First-principles data

- orthorhombic RbLi2Bi (Pmmn): r2SCAN+rVV10 formation energy per atom -0.6 eV atom⁻¹